First-principles data

[r2SCAN] PtCu₃H (Pm-3m): theoretical density = 12.30 g cm⁻³, decomposition energy (negative if stable) = 126 meV per atom, E_coh per atom = 3.94 eV per atom, DOS at the Fermi level = 0.28 per eV per atom
[r2SCAN] Sc₃N₂S (P-3m1): theoretical density = 4.06 g cm⁻³, decomposition energy (negative if stable) = 29 meV per atom, E_coh per atom = 6.23 eV per atom, DOS at the Fermi level = 0.20 per eV per atom
[r2SCAN] BaMg2Cu2 (I4/mmm): theoretical density = 4.41 g cm⁻³, decomposition energy (negative if stable) = 100 meV per atom, E_coh per atom = 2.65 eV per atom, DOS at the Fermi level = 0.52 per eV per atom
[r2SCAN] potassium thiocyanate (KSCN) (Cm): theoretical density = 1.63 g cm⁻³, E_coh per atom = 4.55 eV per atom [experimental value: KSCN (orthorhombic, Pbcm): density 1.886 g/cm³ (287 K)]
[PBEsol] Ti₂Ag₂Al (I4/mmm): theoretical density = 6.88 g cm⁻³, DOS at the Fermi level = 0.23 per eV per atom
[r²SCAN+rVV10] LaIBr₂ (Pmmn): theoretical density = 4.76 g cm⁻³, E_coh per atom = 4.24 eV per atom
[r²SCAN+rVV10] Cs2AgAlAs2 (Ibam): theoretical density = 5.34 g cm⁻³, E_coh per atom = 3.01 eV per atom
[r2SCAN] InAlO₃ (R-3): theoretical density = 6.00 g cm⁻³, decomposition energy (negative if stable) = 60 meV per atom, E_coh per atom = 5.42 eV per atom
[PBEsol] thallium magnesium chloride (TlMgCl₃) (Pm-3m): theoretical density = 4.63 g cm⁻³
[r²SCAN+rVV10] Y₄Ru₃Cl₂ (I4/mmm): theoretical density = 6.49 g cm⁻³, decomposition energy (negative if stable) = 94 meV per atom, E_coh per atom = 5.40 eV per atom, DOS at the Fermi level = 0.29 per eV per atom
[r2SCAN] K₂NbO₃(OH) (Cm): theoretical density = 3.63 g cm⁻³, decomposition energy (negative if stable) = 5 meV per atom, E_coh per atom = 5.00 eV per atom
[PBEsol] TiRuRhIn (F-43m): theoretical density = 10.07 g cm⁻³, DOS at the Fermi level = 0.12 per eV per atom